DFT results

gaseous TaCl3⁺, doublet, cation of: tantalum trichloride by ωB97X-D3(BJ) → zero-point energy 0.104 eV
gaseous GeH2(NHMe2), name: (dimethylamine)dihydridogermanium by ωB97X-D3(BJ) → zero-point energy 3.002 eV
gaseous Mg(tBu)Cl⁻, doublet, anion of: (tert-butyl)chloromagnesium by ωB97X-D3(BJ) → zero-point energy 3.272 eV
gaseous Sn(NMe2)3⁻, singlet, anion of: tris(dimethylamido)tin by ωB97X-D3(BJ) → zero-point energy 6.594 eV
gaseous AlMe2(tBu), name: (tert-butyl)dimethylaluminium by ωB97X-D3(BJ) → zero-point energy 5.230 eV
gaseous RuO4, name: ruthenium tetroxide by ωB97X-D3(BJ) → zero-point energy 0.375 eV, lowest harmonic wavenumber 357 cm-1, highest harmonic wavenumber 1052 cm-1
gaseous aniline by ωB97X-D3(BJ) → zero-point energy 3.220 eV
gaseous ZrHF3⁻, doublet, anion of: trifluorohydridozirconium by ωB97X-D3(BJ) → zero-point energy 0.272 eV, lowest harmonic wavenumber 103 cm-1, highest harmonic wavenumber 1464 cm-1